DFT results

Calculations on a freestanding (101)-oriented Hf₀.₅Zr₀.₅O₂ thin film 8 cation layers thick, cut from the ferroelectric orthorhombic Pca2_1 phase (polar axis c, Hf and Zr in alternate planes, with 3 × (O replaced by NH) on each face per 37 Å² cell) with r2SCAN+rVV10 (remark: not checked against measurements; it may have no barrier to the lower form; sensitive to the arrangement of H; only metastable; the k-mesh can miss a band edge) yield an electron affinity (from the bulk band edge, polarization's positive face) of 0.62 eV and an electron affinity (from the bulk band edge, polarization's negative face) of 2.45 eV.

With r2SCAN+rVV10, we obtain for a freestanding (100)-oriented ZrO₂ thin film 6 cation layers thick, cut from the ferroelectric orthorhombic Pca2_1 phase (polar axis c, with 2 NH3 taken up on each face per 26 Å² cell) (remark: not checked against measurements; sensitive to the arrangement of H; the k-mesh can miss a band edge) an electron affinity (from the bulk band edge, mean of both faces) of -0.07 eV.

Calculations on a free-standing slab model of the (110) surface of polar orthorhombic Pmn2_1 HfO₂ containing 2 cation layers (indexed on a 3.4 × 5.1 × 3.8 Å cell, bare) with r2SCAN+rVV10 (remark: not checked against measurements; the k-mesh can miss a band edge) yield an electron affinity (from the bulk band edge, mean of both faces) of 2.94 eV.